Simulation summary

formula, space group, case, method, result
ScAlB2N4, Pm, -, AM05, directional harmonic mean hole mass ⟨1/mh*⟩⁻¹ 1.274 m₀
monoclinic ZrHfTiGeO₈, "Pm, #6", -, PBEsol, directional harmonic mean hole mass ⟨1/mh*⟩⁻¹ 2.867 m₀; mixing energy relative to ZrTi₂GeO₈ and ZrHf₂GeO₈ in the Pm structure 7.016 meV per atom
Sn2GeZnO4, Pm, "sheet, 2 layers", vdW-DF-cx, directional harmonic mean hole mass ⟨1/mh*⟩⁻¹ 0.982 m₀
SnGe5Si10, P1, -, PBEsol, directional harmonic mean hole mass ⟨1/mh*⟩⁻¹ 0.155 m₀; mixing energy relative to Sn₃Si₅ and Ge₃Si₅ in the Cm structure 10.49 meV per atom
1T-HfS2, P-3m1, "sheet, 2 layers", LDA, directional harmonic mean hole mass ⟨1/mh*⟩⁻¹ 0.240 m₀
Sc3AlIn2N6, Pmm2, -, PBEsol, directional harmonic mean hole mass ⟨1/mh*⟩⁻¹ 0.512 m₀; maximum phonon frequency at Γ (simulation cell) 665.6 cm^-1
ZrTiS₆, -, 2D sheet, r2SCAN, directional harmonic mean hole mass ⟨1/mh*⟩⁻¹ 0.486 m₀; average in-plane Young's modulus of the sheet 91.00 N/m; alloy formation energy referenced to the corresponding TiS₃ and ZrS₃ sheets 16.70 meV per atom
cubic Na₃LiH₄, "Pm3̄m, #221", -, PBE, directional harmonic mean hole mass ⟨1/mh*⟩⁻¹ 1.022 m₀